orthorhombic titanium disilicide (Cmcm), Ar_i migration, on the way Ar takes a site of Si and pushes that atom out, at the highest saddle for diffusion along [001], Ar next to 2 Ti and 8 Si, host Si displaced off the lattice sites by DFT-r2SCAN -> Bader charge on Ar -0.27 e, argon atomic volume V from Bader partitioning 15.1 Å^3
glassy MgSiO3, one Ar atom, at one cell's bottleneck, in a ring of 5 Mg, 2 Si and 7 O atoms, centred 1.27 Å from the nearest atom of the undisturbed glass, closest contact Ar to O 2.48 Å, at the transition state by r²SCAN+rVV10 (remark: a learned potential made the glass; bonds of the glass change) -> Ar Bader charge -0.06 e, displacement of the most displaced atom of the amorphous host 1.39 Å, glass strain energy 1.39 eV, residual strain energy E_strain after removing the gas 0.04 eV
amorphous GeO2, one Ar atom, at one cell's bottleneck, in a ring of 11 Ge and 11 O atoms, centred 1.79 Å from the nearest atom of the undisturbed glass, closest contact Ar to O 2.65 Å, at the transition state by r²SCAN+rVV10 (remark: a learned potential made the glass) -> Ar Bader charge 0.00 e, displacement of the most displaced atom of the amorphous host 1.33 Å, glass strain energy 1.05 eV